a-InGaZnO (In:Ga:Zn = 1:2:1), Ga atom (bonded to 5 O; to 4 O without the defect; 3.24 Å from the defect) at interstitial H (charge -1; as H on metal; nearest metals Ga at 1.6 Å, Ga at 1.8 Å, Ga at 2.8 Å, In at 3.0 Å and Ga at 3.2 Å)
functional: r²SCAN
remark: not checked against measurements; a learned potential made the glass; usually not the lowest form at this charge; without the cell's charged background, about 0.2 eV higher per unit of positive charge; with the core hole its sign may differ
initial-state Ga 1s binding energy relative to the average for gallium in the defect-free film: -0.07 eV
change in the atom's initial-state Ga 1s binding energy on introducing the defect: -0.23 eV

a-GaZnO (Ga:Zn = 2:1), Ga atom (bonded to 4 O; 2.62 Å from the defect) at interstitial H (charge +1; as a hydroxyl; nearest metals Ga at 2.4 Å, Ga at 2.6 Å, Zn at 2.6 Å, Ga at 2.6 Å and Zn at 3.2 Å)
functional: r²SCAN
remark: not checked against measurements; a learned potential made the glass; without the cell's charged background, about 0.2 eV higher per unit of positive charge; with the core hole its sign may differ
initial-state Ga 1s binding energy relative to the average for gallium in the defect-free film: -0.15 eV
change in the atom's initial-state Ga 1s binding energy on introducing the defect: 0.15 eV

a-InGaZnO (In:Ga:Zn = 2:3:1), Ga atom (bonded to 4 O; 3.59 Å from the defect) at an O vacancy holding one H (charge +1; as H on metal; the missing O was bonded to 2 In, 1 Ga and 1 Zn; nearest metals Ga at 2.1 Å, In at 2.2 Å, Zn at 2.3 Å, In at 2.9 Å and Ga at 3.5 Å)
functional: r²SCAN
remark: not checked against measurements; a learned potential made the glass; without the cell's charged background, about 0.2 eV higher per unit of positive charge; with the core hole its sign may differ
initial-state Ga 1s binding energy relative to the average for gallium in the defect-free film: -0.21 eV
change in the atom's initial-state Ga 1s binding energy on introducing the defect: -0.01 eV

Ga2O3 in the amorphous state, Ga atom (bonded to 4 O; 2.63 Å from the defect) at interstitial H (charge -1; as H on metal; nearest metals Ga at 1.5 Å, Ga at 2.6 Å, Ga at 2.6 Å, Ga at 2.7 Å and Ga at 3.4 Å)
functional: r²SCAN
remark: not checked against measurements; a learned potential made the glass; usually not the lowest form at this charge; without the cell's charged background, about 0.2 eV higher per unit of positive charge; with the core hole its sign may differ
initial-state Ga 1s binding energy relative to the average for gallium in the defect-free film: -0.14 eV
change in the atom's initial-state Ga 1s binding energy on introducing the defect: -0.03 eV

a-InGaO (In:Ga = 1:5), Ga atom (bonded to 4 O; 3.62 Å from the defect) at interstitial H (charge -1; as a hydroxyl; nearest metals Ga at 2.5 Å, Ga at 2.6 Å, Ga at 2.8 Å, Ga at 3.0 Å and Ga at 3.2 Å)
functional: r²SCAN
remark: not checked against measurements; a learned potential made the glass; metals trap two of the electrons, and in HSE06 such forms are almost never as stable as charge +1; includes a lasting rearrangement of the glass; without the cell's charged background, about 0.2 eV higher per unit of positive charge; with the core hole its sign may differ
initial-state Ga 1s binding energy relative to the average for gallium in the defect-free film: -0.73 eV
change in the atom's initial-state Ga 1s binding energy on introducing the defect: -0.23 eV

amorphous In-Ga oxide (In:Ga = 2:1), Ga atom (bonded to 4 O; 2.15 Å from the defect) at an O vacancy (charge +2; the missing O was bonded to 3 Ga; nearest metals Ga at 2.2 Å, Ga at 2.5 Å, Ga at 2.6 Å, Ga at 2.8 Å and Ga at 3.1 Å)
functional: r²SCAN
remark: not checked against measurements; a learned potential made the glass; the structure isn't a minimum in HSE06; without the cell's charged background, about 0.2 eV higher per unit of positive charge; with the core hole its sign may differ
initial-state Ga 1s binding energy relative to the average for gallium in the defect-free film: 0.21 eV
change in the atom's initial-state Ga 1s binding energy on introducing the defect: -0.29 eV

a-InGaO (In:Ga = 3:1), Ga atom (bonded to 4 O; 3.71 Å from the defect) at an O vacancy (charge 0; the missing O was bonded to 3 In and 1 Ga; nearest metals Ga at 1.6 Å, In at 2.0 Å, In at 2.3 Å, In at 2.7 Å and Ga at 3.4 Å)
functional: r²SCAN
remark: not checked against measurements; a learned potential made the glass; it may ionize in a larger cell; with the core hole its sign may differ
initial-state Ga 1s binding energy relative to the average for gallium in the defect-free film: 0.22 eV
change in the atom's initial-state Ga 1s binding energy on introducing the defect: 0.01 eV

a-GaZnO (Ga:Zn = 1:1), Ga atom (bonded to 6 O; 2.73 Å from the defect) at interstitial H (charge +1; as a hydroxyl; nearest metals Ga at 2.3 Å, Ga at 2.3 Å, Zn at 2.4 Å, Ga at 2.7 Å and Zn at 3.0 Å)
functional: r²SCAN
remark: not checked against measurements; a learned potential made the glass; includes a lasting rearrangement of the glass; without the cell's charged background, about 0.2 eV higher per unit of positive charge; with the core hole its sign may differ
initial-state Ga 1s binding energy relative to the average for gallium in the defect-free film: 0.17 eV
change in the atom's initial-state Ga 1s binding energy on introducing the defect: 0.13 eV

a-GaZnO (Ga:Zn = 1:2), Ga atom (bonded to 4 O; 3.34 Å from the defect) at interstitial H (charge +1; as a hydroxyl; nearest metals Zn at 2.4 Å, Zn at 2.5 Å, Zn at 2.6 Å, Zn at 3.2 Å and Zn at 3.2 Å)
functional: r²SCAN
remark: not checked against measurements; a learned potential made the glass; without the cell's charged background, about 0.2 eV higher per unit of positive charge; with the core hole its sign may differ
initial-state Ga 1s binding energy relative to the average for gallium in the defect-free film: 0.04 eV
change in the atom's initial-state Ga 1s binding energy on introducing the defect: 0.09 eV

amorphous In-Ga oxide (In:Ga = 1:1), Ga atom (bonded to 4 O; to 5 O without the defect; 2.39 Å from the defect) at an O vacancy (charge 0; the missing O was bonded to 3 Ga; nearest metals Ga at 1.5 Å, Ga at 1.6 Å, Ga at 2.4 Å, In at 3.4 Å and Ga at 3.4 Å)
functional: r²SCAN
remark: not checked against measurements; a learned potential made the glass; with the core hole its sign may differ
initial-state Ga 1s binding energy relative to the average for gallium in the defect-free film: 0.11 eV
change in the atom's initial-state Ga 1s binding energy on introducing the defect: 0.13 eV

a-InGaZnO (In:Ga:Zn = 3:2:1), Ga atom (bonded to 4 O; 3.07 Å from the defect) at an O vacancy holding one H (charge +1; as H on metal; the missing O was bonded to 1 In, 1 Ga and 1 Zn; nearest metals Ga at 1.8 Å, In at 2.1 Å, Zn at 2.3 Å, Ga at 3.1 Å and In at 3.7 Å)
functional: r²SCAN
remark: not checked against measurements; a learned potential made the glass; without the cell's charged background, about 0.2 eV higher per unit of positive charge; with the core hole its sign may differ
initial-state Ga 1s binding energy relative to the average for gallium in the defect-free film: 0.01 eV
change in the atom's initial-state Ga 1s binding energy on introducing the defect: 0.13 eV

amorphous Ga-Zn oxide (Ga:Zn = 5:1), Ga atom (bonded to 4 O; 3.32 Å from the defect) at an O vacancy holding one H (charge -1; as H on metal; the missing O was bonded to 3 Ga; nearest metals Ga at 1.5 Å, Ga at 1.5 Å, Ga at 1.8 Å, Ga at 3.3 Å and Ga at 3.5 Å)
functional: r²SCAN
remark: not checked against measurements; a learned potential made the glass; metals trap two of the electrons; without the cell's charged background, about 0.2 eV higher per unit of positive charge; with the core hole its sign may differ
initial-state Ga 1s binding energy relative to the average for gallium in the defect-free film: 0.14 eV
change in the atom's initial-state Ga 1s binding energy on introducing the defect: -0.04 eV

a-InGaZnO (In:Ga:Zn = 1:3:2), Ga atom (bonded to 4 O; 2.43 Å from the defect) at an O vacancy holding two H (charge +2; as one H on metal and a hydroxyl; the missing O was bonded to 1 Ga and 3 Zn; nearest metals Zn at 1.8 Å, Zn at 1.9 Å, Ga at 2.2 Å, Zn at 2.9 Å and Ga at 3.3 Å)
functional: r²SCAN
remark: not checked against measurements; a learned potential made the glass; without the cell's charged background, about 0.2 eV higher per unit of positive charge; with the core hole its sign may differ
initial-state Ga 1s binding energy relative to the average for gallium in the defect-free film: 0.01 eV
change in the atom's initial-state Ga 1s binding energy on introducing the defect: 0.03 eV

low-density a-InGaZnO4 model with ρ = 5.24 g·cm⁻³, Ga atom (bonded to 4 O; 3.93 Å from the defect) at an O vacancy with one H 2.6 Å away (charge -1; as H on metal; the missing O was bonded to 2 In and 2 Zn; the metals nearest to the vacant site are In at 1.6 Å, In at 2.0 Å, Zn at 2.2 Å, Zn at 2.3 Å and Ga at 3.4 Å)
functional: r²SCAN
remark: not checked against measurements; a learned potential made the glass; metals trap two of the electrons, and in HSE06 such forms are almost never as stable as charge +1; without the cell's charged background, about 0.2 eV higher per unit of positive charge; with the core hole its sign may differ
initial-state Ga 1s binding energy relative to the average for gallium in the defect-free film: -0.16 eV
change in the atom's initial-state Ga 1s binding energy on introducing the defect: -0.22 eV